Relaxed structures from a DFT study of a Ga vacancy near the interface of SiO2 on GaN(1-100)

They can include metastable forms and reference structures, such as a clean host or a free molecule. Learned potentials proposed many of the starting structures, and made any amorphous part.

A periodic cell (Ga79H4N80O70Si35, charge +4, net moment 1 μB), relaxed in r2SCAN:
268
Lattice="12.7344 0 0 0 10.3688 0 -0.7418 0.9081 25.2844" pbc="T T T"
Ga 1.816 2.97 0.37
N 10.94 5.068 0.401
N 11.406 2.461 0.555
N 1.451 4.809 0.592
N 4.595 4.864 0.633
Ga 1.444 8.03 0.573
N 1.503 10.031 0.559
N 7.761 4.571 0.747
Ga 10.901 7.904 0.687
Ga 7.736 8.03 0.657
N 10.815 9.881 0.723
Ga 4.728 2.929 0.836
Ga 4.589 8.088 0.791
N 4.657 10.049 0.796
N 7.713 10.016 0.899
Ga 7.911 2.692 1.226
N 12.193 2.008 1.399
Ga 12.535 5.46 1.461
Ga 12.559 10.412 1.474
N 3.009 2.256 1.639
Ga 9.335 5.401 1.552
Ga 3.027 5.526 1.604
N 9.315 7.345 1.646
N 12.575 7.418 1.569
Ga 3.017 0.289 1.668
Ga 6.208 5.441 1.654
N 6.185 7.388 1.679
N 2.95 7.45 1.662
Ga 9.294 0.176 1.802
Ga 6.154 0.272 1.855
N 6.151 2.201 1.879
N 12.503 4.785 3.303
Ga 9.26 2.764 3.424
Ga 12.442 2.867 3.435
N 9.34 4.744 3.397
N 2.963 4.82 3.418
Ga 12.53 7.994 3.433
N 12.523 9.972 3.364
Ga 2.94 2.874 3.479
N 6.141 4.801 3.496
Ga 2.944 8.037 3.498
Ga 6.158 7.993 3.529
Ga 9.327 7.955 3.492
N 2.959 9.998 3.474
N 6.137 9.941 3.617
N 9.327 9.922 3.575
Ga 6.112 2.854 3.652
N 1.301 2.208 4.306
N 10.89 2.17 4.322
Ga 1.356 5.433 4.335
Ga 10.92 5.404 4.333
Ga 1.35 0.246 4.361
Ga 10.952 0.21 4.388
Ga 4.542 5.446 4.406
Ga 7.757 5.401 4.399
N 7.753 7.348 4.435
N 1.354 7.38 4.403
N 4.531 7.389 4.421
N 10.952 7.356 4.379
Ga 4.526 0.245 4.462
Ga 7.731 0.225 4.498
N 4.483 2.2 4.455
N 7.729 2.175 4.49
Ga 1.331 2.83 6.196
Ga 10.893 2.819 6.209
N 1.345 4.781 6.173
N 4.54 4.787 6.238
N 7.748 4.774 6.24
N 10.922 4.769 6.178
Ga 1.356 8.01 6.249
Ga 10.941 7.992 6.236
N 1.35 9.97 6.2
N 10.934 9.952 6.22
Ga 4.521 2.836 6.278
Ga 7.743 2.825 6.298
Ga 4.532 8.008 6.269
Ga 7.743 7.99 6.274
N 7.738 9.94 6.302
N 4.525 9.96 6.277
N 2.909 2.185 7.136
N 12.484 2.181 7.122
Ga 2.932 5.423 7.133
Ga 12.499 5.412 7.138
Ga 12.507 10.595 7.149
N 6.128 2.182 7.173
N 9.34 2.174 7.183
Ga 6.147 5.413 7.155
Ga 9.343 5.407 7.157
N 2.933 7.376 7.202
N 6.128 7.362 7.173
N 9.357 7.358 7.162
N 12.522 7.365 7.199
Ga 2.927 10.6 7.157
Ga 6.13 10.595 7.169
Ga 9.344 10.587 7.172
Ga -0.257 2.825 8.963
Ga 2.93 2.828 8.961
Ga 6.149 2.827 8.997
Ga 9.329 2.818 9.025
N -0.238 4.779 8.983
N 2.931 4.782 8.969
N 6.152 4.776 8.998
N 9.341 4.766 8.999
Ga 6.133 7.99 9.006
Ga 9.357 7.996 8.995
N -0.235 9.946 8.99
N 6.131 9.942 8.996
N 2.933 9.959 9.004
N 9.333 9.953 9.007
Ga -0.208 7.993 9.054
Ga 2.933 8.006 9.054
N 1.34 2.164 9.865
N 4.536 2.166 9.874
N 10.919 2.184 9.947
Ga 1.347 5.441 9.905
Ga 4.539 5.42 9.866
Ga 7.756 5.384 9.939
N 7.748 7.338 9.868
Ga 1.331 10.575 9.897
Ga 4.551 10.583 9.868
Ga 7.721 10.607 9.889
Ga 10.919 10.597 9.924
N 7.722 2.191 9.959
Ga 10.914 5.396 9.957
N 4.53 7.373 9.979
N 10.937 7.35 9.964
N 1.379 7.389 10.087
Ga 1.317 2.879 11.636
Ga 7.77 8.004 11.648
Ga 4.564 2.848 11.662
N 1.34 4.825 11.725
N 4.542 4.79 11.681
N 10.929 9.936 11.745
N 7.687 9.951 11.7
Ga 7.711 2.816 11.818
Ga 10.918 2.84 11.785
N 7.775 4.756 11.809
N 10.896 4.784 11.813
Ga 4.563 7.965 11.828
Ga 10.937 7.984 11.787
N 1.357 9.909 11.795
N 4.526 9.923 11.757
Ga 1.366 7.966 12.011
Ga 2.938 10.708 12.358
N 2.929 2.214 12.528
N -0.186 2.139 12.632
N 6.233 7.307 12.621
Ga 9.306 10.572 12.61
N 6.073 2.111 12.73
N 9.323 2.131 12.655
Ga 6.139 5.33 12.66
Ga 2.96 5.365 12.655
N 9.302 7.411 12.668
Ga 6.14 10.535 12.689
Ga -0.256 10.554 12.729
Ga -0.243 5.36 12.78
Ga 9.335 5.427 12.827
N -0.259 7.317 12.934
N 3.089 7.354 13.098
H 9.351 2.402 13.641
Si 2.88 2.834 14.202
O 2.907 4.42 14.181
O 5.931 4.369 14.192
O 5.904 9.465 14.246
O 9.056 9.77 14.198
Si 0.022 2.747 14.272
Si 5.743 2.792 14.348
O -0.133 4.335 14.274
Si 6.356 7.88 14.264
Si 9.196 8.179 14.271
O -0.179 9.62 14.289
Si 12.145 8.09 14.546
O 9.514 5.088 14.602
O 1.5 2.229 14.777
O 4.252 2.249 14.808
Si 3.609 7.417 14.822
O 7.802 7.591 14.91
O 5.174 7.026 14.972
O 10.592 7.807 14.955
H 4.713 9.434 15.033
O 11.617 1.95 15.084
O 6.655 2.085 15.438
O 3.85 9.049 15.547
O 2.745 6.563 15.838
O 0.145 7.415 15.802
Si 9.357 4.747 16.172
O 7.904 4.102 16.41
Si 11.376 2.357 16.637
O 10.415 3.623 16.651
Si 7.294 2.682 16.806
O 8.284 1.478 17.149
O 0.073 2.777 17.247
O 9.502 5.931 17.262
Si 3.904 9.265 17.314
Si 0.049 7.643 17.421
O 10.812 1.104 17.476
Si 2.751 6.481 17.491
O 2.709 10.312 17.494
O 0.307 9.231 17.624
O 3.668 7.775 17.848
O 6.32 2.97 18.039
O 1.242 6.697 17.992
O 5.266 9.753 18.014
O 3.41 5.17 18.136
Si 9.382 1.103 18.238
O 11.436 7.29 18.199
Si 1.403 10.058 18.456
Si 10.071 6.549 18.642
Si 0.445 2.59 18.811
O 9.086 10.032 18.829
O 0.874 1.058 19.068
O 1.619 3.591 19.151
O 4.126 2.82 19.26
Si 3.117 4.069 19.317
O 8.945 7.53 19.25
O 9.387 2.249 19.388
Si 5.713 2.61 19.48
O 1.899 9.086 19.62
Si 5.644 9.918 19.637
O 11.93 2.982 19.733
O 6.038 1.087 19.873
O 10.411 5.552 19.898
Si 8.567 8.948 19.89
O 6.947 9.044 20.049
Si 10.607 2.422 20.444
O 4.33 9.586 20.541
O 6.311 3.508 20.688
O 3.26 4.667 20.802
O 3.314 7.228 20.789
Si 2.934 8.78 20.798
O 10.952 0.946 20.983
O 8.176 5.316 21.21
Si 9.777 5.08 21.314
O 5.536 5.945 21.271
O 9.391 9.192 21.294
O 10.132 3.507 21.55
Si 6.677 4.821 21.542
Si 3.926 5.939 21.495
O 12.027 8.969 21.797
Si 10.728 9.959 21.817
O 2.063 9.067 22.122
O 10.391 5.849 22.656
Si 0.591 9.229 22.764
O 3.494 5.874 23.076
O 0.381 10.827 23.081
O 6.637 4.596 23.166
O 10.63 10.527 23.355
O 2.696 0.94 23.811
O 8.323 0.885 23.85
O 5.539 0.92 23.891
O 8.245 6.527 23.908
Si 9.846 6.56 23.996
O 0.539 8.377 24.144
Si 1.146 1.259 24.206
O 5.679 6.776 24.207
O 0.744 2.825 24.278
Si 6.904 5.739 24.272
O 10.319 8.057 24.306
Si 9.839 1.034 24.391
Si 4.075 6.65 24.354
H 7.096 8.788 24.428
Si 4.083 1.385 24.487
O 4.055 2.984 24.55
O 3.53 8.139 24.509
Si 6.955 1.329 24.596
O 10.421 2.627 24.672
O 7.21 2.871 24.878
H 0.696 6.163 24.949

A periodic cell (Ga79H4N80O70Si35, net moment 1 μB), relaxed in r2SCAN:
268
Lattice="12.7344 0 0 0 10.3688 0 -0.7418 0.9081 25.2844" pbc="T T T"
N 10.916 4.981 0.415
Ga 1.416 2.815 0.625
N 4.584 4.847 0.617
Ga 1.403 8.057 0.6
N 1.467 10.039 0.578
N 7.732 4.623 0.671
N 1.412 4.761 0.653
Ga 10.934 7.93 0.695
Ga 7.74 8.023 0.691
N 10.851 9.868 0.662
Ga 4.602 2.886 0.781
Ga 4.556 8.072 0.802
N 4.628 10.024 0.82
Ga 7.751 2.71 0.902
N 7.703 9.983 0.886
Ga 12.498 0.237 1.458
Ga 12.526 5.434 1.491
Ga 6.18 5.431 1.642
Ga 9.332 5.379 1.554
Ga 2.983 5.487 1.589
N 9.333 7.327 1.648
N 12.569 7.388 1.599
Ga 9.361 0.184 1.714
Ga 2.983 0.295 1.677
N -0.038 2.126 1.68
N 2.99 2.247 1.668
N 2.927 7.429 1.67
N 6.165 7.374 1.68
Ga 6.161 0.28 1.822
N 9.257 2.074 1.849
N 6.121 2.221 1.813
Ga 12.508 2.846 3.446
N 2.977 4.818 3.429
N 9.355 4.787 3.422
N 12.513 4.799 3.357
Ga 12.541 8.023 3.433
N 12.528 9.978 3.371
Ga 2.97 2.861 3.49
N 6.161 4.808 3.485
Ga 2.946 8.037 3.498
Ga 6.164 8.01 3.518
Ga 9.351 7.978 3.485
N 9.355 9.926 3.536
N 2.968 9.994 3.489
Ga 9.383 2.845 3.559
Ga 6.157 2.857 3.592
N 6.156 9.96 3.6
Ga 1.365 5.439 4.344
Ga 10.968 0.229 4.379
Ga 1.352 0.259 4.362
Ga 4.544 0.256 4.447
N 1.369 2.216 4.39
N 4.543 2.211 4.448
N 10.97 2.19 4.43
Ga 7.768 5.43 4.393
Ga 10.953 5.434 4.352
Ga 4.554 5.45 4.394
N 1.365 7.388 4.417
N 4.545 7.397 4.42
N 7.76 7.371 4.428
N 10.965 7.377 4.396
Ga 7.776 0.236 4.451
N 7.771 2.196 4.463
Ga 1.37 2.843 6.226
N 1.369 4.799 6.195
N 4.563 4.803 6.234
N 7.765 4.792 6.235
N 10.941 4.793 6.203
Ga 10.96 8.018 6.239
N 1.371 9.982 6.21
N 10.955 9.971 6.226
Ga 4.556 2.848 6.266
Ga 7.766 2.84 6.284
Ga 10.947 2.837 6.253
Ga 1.376 8.027 6.252
Ga 4.549 8.025 6.263
Ga 7.759 8.018 6.263
N 4.548 9.976 6.267
N 7.761 9.969 6.278
N 2.957 2.201 7.148
Ga 2.956 5.44 7.138
Ga 12.523 5.434 7.15
N -0.208 2.197 7.164
N 6.161 2.201 7.167
N 9.359 2.198 7.189
Ga 6.165 5.434 7.151
Ga 9.36 5.428 7.155
N -0.194 7.385 7.207
N 2.957 7.391 7.203
N 6.148 7.384 7.17
N 9.369 7.38 7.158
Ga -0.201 10.611 7.159
Ga 2.951 10.615 7.159
Ga 6.151 10.612 7.161
Ga 9.366 10.61 7.159
Ga -0.22 2.839 8.989
Ga 2.963 2.841 8.97
Ga 6.165 2.844 8.996
Ga 9.346 2.838 9.028
N -0.218 4.796 8.992
N 2.956 4.798 8.972
N 6.17 4.797 8.991
N 9.356 4.788 8.998
Ga 6.143 8.02 9.008
Ga 9.373 8.021 8.989
N -0.202 9.969 8.993
N 2.957 9.974 8.99
N 6.145 9.97 8.985
N 9.355 9.975 8.992
Ga -0.177 8.021 9.06
Ga 2.958 8.029 9.059
N 1.373 2.179 9.865
N 4.566 2.187 9.868
N 10.936 2.202 9.947
Ga 4.559 5.444 9.877
Ga 7.769 5.409 9.933
Ga 1.372 5.457 9.911
N 7.766 7.362 9.86
Ga 1.381 10.583 9.94
Ga 4.551 10.596 9.91
Ga 7.739 10.626 9.876
Ga 10.948 10.611 9.913
N 7.742 2.213 9.953
Ga 10.932 5.415 9.952
N 4.55 7.393 9.983
N 10.955 7.369 9.952
N 1.403 7.402 10.083
Ga 1.379 2.87 11.643
Ga 7.773 8.035 11.646
Ga 4.552 2.846 11.666
N 1.361 4.832 11.721
N 4.561 4.804 11.68
N 4.53 9.959 11.731
N 7.723 9.98 11.676
N 10.949 9.954 11.729
Ga 7.714 2.835 11.814
Ga 10.943 2.849 11.785
N 7.785 4.777 11.792
N 10.908 4.796 11.804
Ga 4.573 8.025 11.85
Ga 10.958 8.005 11.774
N 1.386 9.934 11.764
Ga 1.412 8.013 12.019
N 2.952 2.227 12.527
N -0.161 2.147 12.62
N 9.338 2.149 12.648
N 6.25 7.334 12.613
Ga 9.326 10.584 12.598
N 6.09 2.14 12.719
Ga 2.984 5.413 12.656
Ga 6.148 5.378 12.653
N 9.321 7.421 12.651
Ga -0.202 10.546 12.699
Ga 6.134 10.546 12.668
Ga 2.961 10.614 12.726
Ga -0.214 5.368 12.755
Ga 9.339 5.439 12.803
N -0.243 7.321 12.909
N 3.1 7.367 13.114
H 9.362 2.426 13.631
Si 2.899 2.864 14.17
O 5.997 4.409 14.184
O 2.889 4.451 14.16
O 6.093 9.537 14.193
O 9.166 9.773 14.195
H 2.886 10.281 14.203
Si 0.038 2.76 14.254
Si 5.764 2.836 14.325
O -0.195 4.341 14.261
Si 6.372 7.964 14.26
Si 9.219 8.177 14.259
O -0.227 9.613 14.275
Si 12.151 8.071 14.516
O 9.435 5.008 14.573
O 1.512 2.305 14.794
O 4.28 2.356 14.826
Si 3.632 7.471 14.896
O 7.83 7.597 14.895
O 10.606 7.744 14.943
O 5.212 7.073 14.952
O 11.657 1.916 15.063
O 6.692 2.142 15.416
O 3.682 8.91 15.688
O 0.17 7.375 15.755
O 2.854 6.438 15.861
Si 9.339 4.7 16.148
O 7.882 4.134 16.533
Si 11.355 2.29 16.602
O 10.354 3.524 16.589
Si 7.259 2.69 16.823
O 8.232 1.468 17.162
O 9.616 5.885 17.207
O 0.007 2.738 17.285
Si 3.896 9.163 17.293
O 10.768 1.027 17.417
Si 0.096 7.59 17.374
Si 2.783 6.413 17.494
O 0.401 9.17 17.563
O 2.799 10.299 17.661
O 1.24 6.591 17.945
O 6.255 2.929 18.049
O 3.628 7.71 17.978
O 5.291 9.627 18
Si 9.354 1.07 18.209
O 3.411 5.093 18.179
O 11.473 7.3 18.181
Si 1.434 9.993 18.479
Si 10.11 6.536 18.594
Si 0.411 2.508 18.831
O 9.041 10.013 18.818
O 0.805 0.968 19.066
O 1.615 3.481 19.143
O 8.922 7.495 19.115
O 9.401 2.225 19.344
O 4.119 2.775 19.371
Si 3.09 4.01 19.354
Si 5.709 2.546 19.51
Si 5.627 9.839 19.602
O 1.816 9.007 19.676
O 11.932 2.908 19.797
Si 8.55 8.879 19.839
O 6.035 1.012 19.852
O 10.42 5.573 19.886
O 6.937 8.972 20.048
Si 10.571 2.375 20.46
O 4.306 9.536 20.514
O 6.356 3.434 20.71
O 3.149 4.641 20.831
Si 2.903 8.758 20.823
O 3.272 7.205 20.869
O 10.842 0.898 21.023
O 8.149 5.333 21.132
O 5.472 5.851 21.206
O 9.427 9.039 21.211
Si 9.749 5.077 21.284
O 10.062 3.5 21.496
Si 6.671 4.797 21.517
Si 3.873 5.886 21.517
O 12.069 8.963 21.758
Si 10.704 9.862 21.808
O 2.067 9.125 22.146
O 10.36 5.809 22.638
Si 0.584 9.279 22.783
O 6.673 4.68 23.142
O 3.478 5.817 23.098
O 0.317 10.869 23.097
O 10.519 10.283 23.349
O 2.644 0.874 23.828
O 8.236 11.044 23.813
O 8.259 6.603 23.867
O 5.443 11.072 23.877
Si 9.857 6.481 24.019
O 5.632 6.833 24.117
Si 1.109 1.288 24.237
Si 6.895 5.856 24.222
O 0.536 8.423 24.152
Si 9.787 1.005 24.276
O 0.848 2.861 24.328
O 10.261 2.521 24.362
Si 4.041 6.641 24.358
O 10.431 7.923 24.388
Si 6.883 1.174 24.526
Si 4.042 1.301 24.485
O 4.08 2.898 24.524
O 3.479 8.12 24.516
H 7.084 8.707 24.473
O 6.957 2.748 24.634
H 0.686 6.036 24.981

A periodic cell (Ga79H4N80O70Si35, charge +4, net moment 1 μB), relaxed in r2SCAN:
268
Lattice="12.7344 0 0 0 10.3688 0 -0.7418 0.9081 25.2844" pbc="T T T"
N 10.88 5.016 0.395
Ga 7.117 2.85 0.481
N 1.549 10.032 0.525
Ga 1.298 2.819 0.554
N 1.363 4.75 0.632
N 7.637 4.662 0.642
N 4.535 4.884 0.597
Ga 10.953 7.791 0.615
Ga 1.422 8.029 0.56
Ga 7.707 7.99 0.676
N 10.949 9.773 0.68
Ga 4.416 2.953 0.839
Ga 4.547 8.101 0.784
N 4.689 10.068 0.781
N 11.109 2.099 0.878
N 7.743 9.999 0.936
Ga 12.435 5.421 1.421
Ga 12.625 0.08 1.5
N 12.387 2.075 1.472
Ga 9.35 5.318 1.465
N 2.851 2.233 1.638
Ga 2.924 5.51 1.57
Ga 6.123 5.479 1.643
N 9.3 7.334 1.626
N 12.591 7.391 1.573
Ga 3.016 0.282 1.659
N 2.929 7.446 1.662
N 6.139 7.408 1.68
Ga 9.428 10.2 1.719
N 6.008 2.231 1.847
Ga 6.171 0.292 1.86
N 12.486 4.768 3.312
Ga 12.46 2.827 3.366
N 2.951 4.811 3.404
N 9.316 4.77 3.382
Ga 12.539 7.979 3.411
N 12.545 9.952 3.383
Ga 2.919 2.86 3.481
N 6.124 4.827 3.476
Ga 9.335 7.913 3.48
Ga 2.931 8.028 3.493
Ga 6.137 8.01 3.526
N 2.973 9.991 3.471
Ga 6.112 2.894 3.599
N 9.362 9.931 3.551
N 6.147 9.961 3.612
Ga 9.321 2.932 3.768
N 1.301 2.199 4.332
Ga 1.335 5.417 4.319
Ga 10.953 5.415 4.326
Ga 1.364 0.241 4.369
Ga 10.983 0.197 4.387
N 4.503 2.213 4.434
N 7.736 2.178 4.428
N 10.921 2.162 4.36
Ga 7.721 5.441 4.385
Ga 4.512 5.452 4.394
N 1.351 7.368 4.408
N 4.525 7.395 4.422
N 7.743 7.373 4.427
N 10.952 7.355 4.381
Ga 7.758 0.212 4.462
Ga 4.528 0.257 4.455
Ga 1.339 2.83 6.193
N 1.344 4.781 6.173
N 4.54 4.794 6.228
N 7.744 4.778 6.217
N 10.914 4.771 6.177
Ga 1.359 8.004 6.245
Ga 10.942 7.993 6.237
N 1.362 9.964 6.207
N 10.943 9.953 6.219
Ga 4.522 2.844 6.26
Ga 7.731 2.832 6.304
Ga 10.931 2.824 6.256
Ga 4.53 8.013 6.267
Ga 7.745 8.004 6.273
N 4.534 9.966 6.268
N 7.754 9.958 6.276
N 2.923 2.188 7.132
N 12.503 2.174 7.14
Ga 2.93 5.425 7.128
Ga 6.143 5.423 7.149
Ga 12.502 5.415 7.135
N 6.132 2.187 7.157
N 9.338 2.183 7.172
Ga 9.339 5.414 7.154
N 2.938 7.377 7.203
N 6.133 7.372 7.17
N 9.352 7.364 7.162
N 12.52 7.366 7.199
Ga 2.937 10.603 7.155
Ga 6.139 10.597 7.155
Ga 9.356 10.592 7.167
Ga 12.52 10.586 7.152
Ga -0.248 2.826 8.973
Ga 2.942 2.832 8.957
Ga 6.155 2.837 8.993
Ga 9.327 2.826 9.028
N -0.242 4.779 8.979
N 2.937 4.785 8.965
N 6.157 4.786 8.99
N 9.334 4.774 8.997
Ga 6.138 7.998 9.01
Ga 9.353 8.001 9.002
N -0.227 9.945 8.991
N 2.946 9.962 8.999
N 6.146 9.951 8.979
N 9.344 9.96 8.997
Ga -0.209 7.992 9.054
Ga 2.94 8.01 9.055
N 1.351 2.161 9.857
N 4.549 2.174 9.87
N 10.919 2.187 9.941
Ga 1.347 5.44 9.893
Ga 4.543 5.43 9.864
Ga 7.754 5.397 9.95
N 7.745 7.349 9.886
Ga 1.342 10.573 9.892
Ga 4.568 10.589 9.859
Ga 7.733 10.617 9.883
Ga 10.929 10.597 9.925
N 7.724 2.205 9.959
Ga 10.912 5.399 9.957
N 4.536 7.383 9.984
N 10.934 7.353 9.964
N 1.381 7.388 10.078
Ga 1.322 2.874 11.626
Ga 4.581 2.862 11.662
N 1.333 4.819 11.708
N 4.551 4.802 11.677
Ga 7.754 8.019 11.676
N 4.552 9.936 11.739
N 10.945 9.936 11.746
N 7.706 9.969 11.681
Ga 7.711 2.837 11.827
Ga 10.918 2.841 11.781
N 7.77 4.778 11.823
N 10.891 4.786 11.811
Ga 4.577 7.983 11.839
Ga 10.93 7.985 11.79
N 1.375 9.904 11.789
Ga 1.364 7.958 11.998
Ga 2.965 10.709 12.329
N 2.938 2.212 12.507
N -0.182 2.128 12.615
Ga 2.956 5.357 12.629
Ga 9.313 10.579 12.603
N 9.325 2.14 12.651
Ga 6.137 5.367 12.684
N 6.216 7.335 12.674
N 9.3 7.425 12.682
Ga -0.237 10.541 12.729
Ga 6.165 10.573 12.692
N 6.083 2.152 12.75
Ga -0.243 5.349 12.774
Ga 9.336 5.444 12.838
N -0.26 7.307 12.925
N 3.072 7.338 13.086
H 9.361 2.405 13.639
O 2.862 4.406 14.147
Si 2.87 2.825 14.178
O 5.878 4.415 14.214
O 6.036 9.588 14.219
O 9.122 9.794 14.202
Si 0.02 2.727 14.256
O -0.134 4.315 14.264
Si 6.351 8.02 14.302
Si 9.203 8.199 14.288
O -0.086 9.589 14.291
Si 5.724 2.831 14.373
Si 12.165 8.071 14.542
O 9.548 5.119 14.613
O 1.498 2.192 14.754
O 4.235 2.262 14.806
Si 3.554 7.402 14.805
O 7.801 7.636 14.926
O 10.613 7.824 14.961
O 11.615 1.92 15.059
O 5.136 7.253 15.067
O 6.607 2.173 15.513
H 2.62 9.519 15.522
O 3.457 9.018 15.567
O 2.796 6.437 15.817
O 0.174 7.372 15.785
Si 9.398 4.767 16.183
O 7.929 4.163 16.424
Si 11.379 2.33 16.614
O 10.436 3.61 16.628
Si 7.31 2.755 16.851
O 8.295 1.533 17.144
O 0.092 2.723 17.209
O 9.586 5.929 17.291
Si 0.109 7.587 17.411
Si 3.929 9.216 17.373
O 10.808 1.087 17.463
Si 2.806 6.398 17.463
O 0.414 9.176 17.575
O 2.777 10.314 17.574
O 3.711 7.709 17.83
O 1.299 6.629 17.967
O 5.324 9.679 18.004
O 3.481 5.108 18.132
Si 9.381 1.128 18.235
O 6.423 3.063 18.151
O 11.518 7.267 18.236
Si 1.428 10.025 18.487
Si 10.136 6.544 18.68
Si 0.464 2.556 18.775
O 9.046 10.066 18.825
O 0.844 1.012 19.063
O 1.691 3.501 19.075
O 4.197 2.78 19.309
Si 3.166 4.012 19.31
O 9.025 7.557 19.259
O 9.419 2.286 19.373
Si 5.783 2.583 19.542
O 1.924 9.044 19.639
Si 5.707 9.873 19.63
O 11.969 3.023 19.687
O 6.118 1.04 19.829
Si 8.62 8.963 19.906
O 10.431 5.556 19.95
O 6.992 8.998 20.081
Si 10.659 2.44 20.413
O 4.369 9.572 20.511
O 6.333 3.39 20.842
O 3.234 4.638 20.789
O 3.39 7.204 20.758
Si 2.988 8.75 20.8
O 11.034 0.941 20.861
O 8.189 5.244 21.245
O 5.541 5.845 21.291
O 9.461 9.24 21.288
Si 9.806 5.064 21.371
Si 3.926 5.893 21.486
O 10.193 3.486 21.557
Si 6.702 4.756 21.607
O -0.621 9.017 21.769
Si 10.815 10.005 21.781
O 2.148 9.035 22.136
O 10.361 5.824 22.716
Si 0.665 9.243 22.759
O 0.544 10.848 23.044
O 3.449 5.865 23.054
O 6.674 4.659 23.266
O 10.771 10.699 23.265
O 2.806 1.185 23.8
O 5.639 0.914 23.893
O 8.247 6.716 23.885
O 8.42 11.074 23.884
Si 9.875 6.597 24.068
O 5.596 6.901 24.074
O 0.565 8.391 24.128
Si 1.212 1.337 24.189
Si 6.891 5.973 24.198
O 10.371 8.128 24.181
O 0.807 2.88 24.274
Si 4.004 6.686 24.316
Si 9.937 1.032 24.39
H 6.997 8.839 24.44
Si 4.21 1.434 24.508
O 3.454 8.168 24.503
Si 7.078 1.214 24.604
O 4.465 3.047 24.666
O 10.468 2.595 24.814
O 7.499 2.738 24.903
H 0.634 6.015 24.954
